First-principles data

compound  space group  case  functional  remark  energy of substitution [eV]
rock-salt caesium chloride  -  S(Cl), substitution level 1/16  PET-OMat-S (machine-learned potential)  -  3.24
WMo3Se2Te6  P3m1  Sb substituting for W, 1 in 4  DFT-LDA  doubtful: it includes the strain energy of another functional's geometry  3.13
GaAlSbAs  R3m  Si(Sb), substitution level 1/7  SCAN  doubtful: it includes the strain energy of another functional's geometry  0.68
R8 germanium  -  B(Ge) (site 2 of 2), substitution level 1/32  GGA-PBE  doubtful: it includes the strain energy of another functional's geometry  1.24
Cd2HgZnSe4  P1  Cu(Hg), substitution level 1/4  r²SCAN  doubtful: it includes the strain energy of another functional's geometry  0.70
wurtzite aluminium nitride  P6_3mc  As(N), substitution level 1/18  DFT-LDA  -  5.79
OsSe2 (osmium diselenide)  Pa-3  Br(Se), substitution level 1/16  GGA-PBEsol  -  1.11
B2 AlRh  Pm-3m  Cu(Al), substitution level 1/16  MACE-MPA-0 (machine-learned potential)  -  1.67
HfSe2 (hafnium(IV) selenide)  P-3m1  As(Se), -0.75% biaxial strain in the (0001) plane, 1/18 doping  rev-vdW-DF2  doubtful: it includes the strain energy of another functional's geometry  1.91
Sr2ZrTiO6  I4/m  Sb substituting for Zr, 1 in 4  GGA-PBEsol  doubtful  7.18
NiFe  Cmmm  Cu(Fe) (site 1 of 2), substitution level 1/18  GGA-PBE  -  0.25
Ta2W2Mo  R3m  Ti(Mo), substitution level 1/7  PET-OMat-S (machine-learned potential)  -  0.34
pyrite-type rhodium ditelluride  -  As(Te), substitution level 1/16  DFT-LDA  doubtful: it includes the strain energy of another functional's geometry  -0.05
Ga3Al5P8  P3m1  O(P) (next to 2 Al and 2 Ga), substitution level 1/16  GGA-PBEsol  -  -1.60
TaNbN  P3m1  W substituting for Ta, 1 in 9  GGA-PBE  doubtful: it includes the strain energy of another functional's geometry  1.43
Ba4Ti2PtO10  Cmce  K substituting for Ba (9-fold site), 1 in 8  SevenNet-l3i5 (machine-learned potential)  -  3.15
Ga4TeSeS2  P3m1  Sn(Ga) (site 4 of 4), substitution level 1/16  vdW-DF-C09  doubtful: it includes the strain energy of another functional's geometry  1.33
fcc palladium  -  Au(Pd), substitution level 1/27  GGA-PBEsol  doubtful: it includes the strain energy of another functional's geometry  -0.12
Ru2CoCuAl8  P4/mmm  Pd(Ru) (next to 8 Al and 2 Co), substitution level 1/8  MACE-MPA-0 (machine-learned potential)  -  0.52
LiAuS  Fddd  Zn(Li), substitution level 1/8  PBE+D3  doubtful: it includes the strain energy of another functional's geometry  2.37
Sn2SiS4  P2_1/c  Au(Sn) (3-fold site), substitution level 1/8  SevenNet-l3i5 (machine-learned potential)  doubtful: it includes the strain energy of another functional's geometry  1.64
NaSnSb  P63mc  Se substituting for Sb, 1 in 8  PET-OMat-S (machine-learned potential)  -  -0.56
Si2CGe  P3m1  As(C) (site 2 of 2), substitution level 1/8  PW91  doubtful: it includes the strain energy of another functional's geometry  -0.67
InAlNSb  R3m  S(Sb), substitution level 1/7  GGA-PBEsol  -  -2.04